gas-phase dissociative ionization e⁻ + Mn(MeCp)(CO)3 → Mn(CO)3 + MeCp⁺ + 2 e⁻ by B2GP-PLYP-D3(BJ)//ωB97X-D3(BJ) (remark: this method's mean absolute error is over its lab check's limit; the double hybrid and the other functionals disagree; spin-contaminated; a ground state's spin is unsure) → thermochemical threshold at 0 K 14.32 eV
gas-phase dissociative ionization e⁻ + GaH2(NEtMe) → GaH2 + NEtMe⁺ (rearranged) + 2 e⁻ by CCSD(T)//ωB97X-D3(BJ) (remark: not checked against measurements) → thermochemical threshold at 0 K 8.76 eV
gas-phase ion-pair formation e⁻ + GeH3(SMe) → GeH2(SMe)⁺ + H⁻ + e⁻ by CCSD(T)//ωB97X-D3(BJ) (remark: not checked against measurements) → thermochemical threshold at 0 K 9.74 eV
fragmentation of an isolated CF3CF2CH3 molecule into C2F5⁻ and CH3 upon electron attachment, parent molecule: 1,1,1,2,2-pentafluoropropane by ωB97M-V//ωB97X-D3(BJ) (remark: not checked against measurements) → thermochemical threshold at 0 K 2.34 eV
gas-phase ion-pair formation e⁻ + B(vinyl)3 → B(vinyl)2⁺ + C2H3⁻ + e⁻ by r2SCAN-D4//ωB97X-D3(BJ) (remark: not checked against measurements) → thermochemical threshold at 0 K 10.17 eV
the gas-phase dissociative ionization e⁻ + AlH2(iBu) → AlH(iBu)⁺ + H + 2 e⁻ by B2GP-PLYP-D3(BJ)//ωB97X-D3(BJ) (remark: not checked against measurements) → thermochemical threshold at 0 K 9.64 eV
gas-phase dissociative ionization e⁻ + Ta(O)Me → TaO + CH3⁺ + 2 e⁻ by ωB97M-V//ωB97X-D3(BJ) (remark: not checked against measurements; spin-contaminated) → thermochemical threshold at 0 K 12.34 eV
the gas-phase dissociative ionization e⁻ + Mo(NtBu)Cl2 → Mo(NtBu)Cl⁺ + Cl + 2 e⁻ by B2GP-PLYP-D3(BJ)//ωB97X-D3(BJ) (remark: not checked against measurements; spin-contaminated) → thermochemical threshold at 0 K 11.62 eV
the gas-phase dissociative electron attachment e⁻ + AlCl2(OPh) → AlCl(OPh)⁻ + Cl by ωB97M-V//ωB97X-D3(BJ) (remark: not checked against measurements) → thermochemical threshold at 0 K 2.71 eV
CFClI⁻ + Br dissociation channel of electron attachment to an isolated CFClBrI molecule by ωB97M-V//ωB97X-D3(BJ) (remark: not checked against measurements) → thermochemical threshold at 0 K 0.14 eV
gas-phase dissociative electron attachment e⁻ + GaCl3(PMe3) → GaCl2(PMe3) + Cl⁻ by PBE0-D3(BJ)//ωB97X-D3(BJ) (remark: not checked against measurements) → thermochemical threshold at 0 K 0.91 eV
dissociative ionization of gaseous MoOS into MoS + O⁺ + 2 e⁻ by electron impact by ωB97M-V//ωB97X-D3(BJ) (remark: not checked against measurements) → thermochemical threshold at 0 K 19.95 eV
gas-phase dissociative ionization e⁻ + Zr(OMe)4(CO) → Zr(OMe)4 + CO⁺ + 2 e⁻ by ωB97M-V//ωB97X-D3(BJ) (remark: not checked against measurements) → thermochemical threshold at 0 K 14.30 eV
gas-phase ion-pair formation e⁻ + RhCp(OH2) → Rh(OH2)⁺ + Cp⁻ + e⁻ by B2GP-PLYP-D3(BJ)//ωB97X-D3(BJ) (remark: not checked against measurements; a structure keeps a stray imaginary mode) → thermochemical threshold at 0 K 7.88 eV
gas-phase dissociative ionization e⁻ + CH2C≡CH → CHCCH⁺ + H + 2 e⁻, parent molecule: propargyl radical by B2GP-PLYP-D3(BJ)//ωB97X-D3(BJ) (remark: not checked against measurements) → thermochemical threshold at 0 K 12.97 eV
gas-phase dissociative electron attachment e⁻ + SiCl2(NEtMe) → SiCl(NEtMe)⁻ + Cl by r2SCAN-D4//ωB97X-D3(BJ) (remark: not checked against measurements) → thermochemical threshold at 0 K 2.59 eV